Within HSE, KCsSi₂ (R3, rhombohedral) is found to have a theoretical energy band gap of 1.8 eV.